WF6 adsorbate on β-phase Si3N4(0001) with 6.0 Si-H and 6.0 NH nm⁻², non-dissociative adsorption, θ = 0.67 nm⁻² | r2SCAN+rVV10 (remark: the gap nearly closes, so it's sensitive to the cell and method) | surface distortion energy: 0.00 eV | distortion energy of the adsorbate, E_dist,ads: 0.00 eV | adsorbate-surface interaction energy relative to the deformed fragments: -0.35 eV | nonlocal dispersion contribution to the adsorption energy: -0.21 eV